gas-phase dissociative attachment (e + GaCl2(OH) → OH⁻ + GaCl2); ωB97M-V//ωB97X-D3(BJ) (remark: not checked against measurements); thermodynamic threshold energy at 0 K 2.48 eV
Ga3Ni5Sn2 (Cmcm), relaxed using the r2SCAN functional, a the shortest axis and b the longest; r2SCAN; G/A (ballistic) across (001) 0.453 ×10¹⁵ S/m²; G/A (ballistic) across (100) 0.698 ×10¹⁵ S/m²; G/A (ballistic) across (010) 0.502 ×10¹⁵ S/m²; G/A (ballistic) across (110) 0.700 ×10¹⁵ S/m²; G/A (ballistic) across (101) 0.689 ×10¹⁵ S/m²; G/A (ballistic) across (011) 0.494 ×10¹⁵ S/m²